Si-I, Ge_Si-N_Si complex, charge 0, spin 1/2, about C3v symmetry, nucleus: Si with 4 Si at 2.34 to 2.36 Å, 3.84 Å from the atom with the most spin, mean of 6 alike by r2SCAN on HSE06 geometries (remark: sensitive to the k-mesh) → net unpaired spin inside the atomic Voronoi polyhedron 0.003 electrons